Computed values

## triclinic Br1 Cl4 Cs1 (space group P-1, #2)
r2SCAN+rVV10 results
calculated Kane energy EP of the lowest direct interband transition: 0.14 eV